First-principles data

CrSeS (P-3m1, trigonal) was studied in HSE06, where its optical dielectric constant equals 26.5, its refractive index equals 5.14, its linear birefringence equals 3.426, its R (below E_g) equals 0.455 and its clamped-ion polarisability equals 12.0 Å³ per formula unit.
Na2AgSb (Cmcm, orthorhombic) was studied in r2SCAN and r2SCAN+rVV10, where its optical dielectric constant equals 10.4, its ε_ion equals 5.46, its refractive index equals 3.22, its linear birefringence equals 0.893, its R (below E_g) equals 0.277 and its clamped-ion polarisability equals 18.6 Å³ per formula unit.
YAgZrS4 (Imma, orthorhombic) was studied in HSE06, where its optical dielectric constant equals 6.53, its refractive index equals 2.56, its linear birefringence equals 0.101, its R (below E_g) equals 0.191 and its clamped-ion polarisability equals 25.6 Å³ per formula unit.
Within HSE06, LuP3O9 (Cc, monoclinic) is found to have an optical dielectric constant of 2.41, a refractive index of 1.55, a linear birefringence of 0.021, a R (below E_g) of 0.047 and a clamped-ion polarisability of 14.1 Å³ per formula unit.
Ba6BiP3 (P21/m, monoclinic) was studied in HSE06, where its optical dielectric constant equals 7.24, its refractive index equals 2.69, its linear birefringence equals 0.096, its R (below E_g) equals 0.210 and its clamped-ion polarisability equals 64.7 Å³ per formula unit.
Within r2SCAN and r2SCAN+rVV10, GeOF2 (Pnna, orthorhombic) is found to have an optical dielectric constant of 2.22, an ε_ion of 1.92, a refractive index of 1.49, a linear birefringence of 0.067, a R (below E_g) of 0.039 and a clamped-ion polarisability of 3.91 Å³ per formula unit.
Within HSE06, RbTl(SO4)2 (R32) is found to have an optical dielectric constant of 2.73, a refractive index of 1.65, a linear birefringence of 0.016, a R (below E_g) of 0.061 and a clamped-ion polarisability of 15.7 Å³ per formula unit.
CuMg5O6 (C2/m, monoclinic) was studied in HSE06, where its optical dielectric constant equals 3.33, its refractive index equals 1.83, its linear birefringence equals 0.066, its R (below E_g) equals 0.085 and its clamped-ion polarisability equals 11.7 Å³ per formula unit.